{"formula": "indium gallium aluminum nitride InGa3Al2N6", "sg": "No. 156", "xc": "DFT-PBEsol", "a-axis length [Å]": 3.204, "cell length c [Å]": 15.82, "mass density [g/cc]": 5.456, "mean nearest-neighbour (NN) spacing [Å]": 1.933}
{"formula": "strontium thallium chromium fluoride SrTlCr2F11", "sg": "No. 87", "xc": "PBE+U", "a-axis length [Å]": 9.037, "cell length c [Å]": 9.620}
{"formula": "Ge2BiSb3Te8", "sg": "No. 8", "xc": "DFT-PBEsol", "a-axis length [Å]": 13.39, "b-axis lattice constant [Å]": 6.021, "cell length c [Å]": 12.21, "mass density [g/cc]": 6.471, "mean nearest-neighbour (NN) spacing [Å]": 2.828, "conventional-cell β [deg]": 114.8}
{"formula": "intermetallic Zr6NiZn", "sg": "No. 200", "case": "-1.6% strain applied along the [111] axis", "xc": "DFT-PBEsol", "a-axis length [Å]": 5.374, "mass density [g/cc]": 7.185, "mean nearest-neighbour (NN) spacing [Å]": 2.729, "shortest bond length from Zn to its first coordination sphere [Å]": 2.992, "maximum distance from Zn to its first-shell neighbors [Å]": 3.034, "mean transverse strain ε_trans [%]": 0.827}
{"formula": "W2MoS6O3", "sg": "Cmmm", "case": "at 2 GPa", "xc": "DFT-PBEsol", "a-axis length [Å]": 9.036, "b-axis lattice constant [Å]": 15.66, "cell length c [Å]": 3.755, "mass density [g/cc]": 4.401, "mean nearest-neighbour (NN) spacing [Å]": 2.103, "shortest bond length from O to its first coordination sphere [Å]": 1.878}
{"formula": "tantalum oxide Ta6O", "sg": "No. 12", "case": "-3% biaxial strain parallel to (001)", "xc": "DFT-PBEsol", "a-axis length [Å]": 4.704, "b-axis lattice constant [Å]": 9.303, "cell length c [Å]": 4.996, "mass density [g/cc]": 16.82, "mean nearest-neighbour (NN) spacing [Å]": 2.146, "shortest bond length from Ta to its first coordination sphere [Å]": 2.052}
{"formula": "BiSbS2", "sg": "No. 156", "case": "+2.4% biaxial strain parallel to (0001)", "xc": "PBE+D3(BJ)", "a-axis length [Å]": 4.147, "cell length c [Å]": 21.04, "mass density [g/cc]": 6.278, "mean nearest-neighbour (NN) spacing [Å]": 2.804, "shortest bond length from S to its first coordination sphere [Å]": 2.736, "maximum distance from S to its first-shell neighbors [Å]": 3.004}
{"formula": "WSeTe", "sg": "No. 187", "case": "+0.75% biaxial strain parallel to (0001)", "xc": "PBE+D3(BJ)", "a-axis length [Å]": 3.410, "cell length c [Å]": 13.24, "mass density [g/cc]": 9.725, "mean nearest-neighbour (NN) spacing [Å]": 2.636, "shortest bond length from Se to its first coordination sphere [Å]": 2.561, "maximum distance from Se to its first-shell neighbors [Å]": 2.561}
{"formula": "magnesium zinc sulfide MgZn3S4", "sg": "No. 156", "xc": "DFT-PBEsol", "a-axis length [Å]": 3.831, "cell length c [Å]": 12.59, "mass density [g/cc]": 3.617, "mean nearest-neighbour (NN) spacing [Å]": 2.332, "shortest bond length from Mg to its first coordination sphere [Å]": 2.392, "maximum distance from Mg to its first-shell neighbors [Å]": 2.454}
{"formula": "Nb2TaCN2", "sg": "No. 44", "case": "+1% biaxial strain parallel to (010)", "xc": "DFT-PBE", "a-axis length [Å]": 3.160, "b-axis lattice constant [Å]": 4.387, "cell length c [Å]": 9.714, "mass density [g/cc]": 10.03, "mean nearest-neighbour (NN) spacing [Å]": 2.178, "shortest bond length from N to its first coordination sphere [Å]": 2.200}
{"formula": "Sn3SeTe2", "sg": "No. 164", "case": "+2.4% biaxial strain parallel to (0001)", "xc": "DFT-PBEsol", "a-axis length [Å]": 4.469, "cell length c [Å]": 10.40, "mass density [g/cc]": 6.370, "mean nearest-neighbour (NN) spacing [Å]": 3.087, "shortest bond length from Te to its first coordination sphere [Å]": 3.156, "maximum distance from Te to its first-shell neighbors [Å]": 3.157}
{"formula": "Sr2PtO2S2", "sg": "Imm2", "case": "+1% uniaxial strain along [001]", "xc": "DFT-PBE", "a-axis length [Å]": 4.118, "b-axis lattice constant [Å]": 4.591, "cell length c [Å]": 14.30, "mass density [g/cc]": 5.730, "mean nearest-neighbour (NN) spacing [Å]": 2.291, "shortest bond length from O to its first coordination sphere [Å]": 2.056}